Within r2SCAN meta-GGA, a (110)-oriented slab of La3AuZn2 (approx. thickness 8 Å, Hg instead of the outermost Au) is found to have a vacuum work function of 3.3 eV.

Within WC, SrCaNi3(11-20) [No. 156] (slab thickness = 4.0 Å) is found to have a vacuum work function of 2.4 eV.

Within r2SCAN meta-GGA, a substitutional As impurity at the Se site in a sheet of ScSbSeTe2 (on 1 of 4 sublattice sites) (remark: doubtful) is found to have a vacuum work function of 5.4 eV.

TaMnCo2(110) [No. 225] (slab thickness = 6.2 Å) was studied in r2SCAN meta-GGA, where its vacuum work function equals 4.7 eV.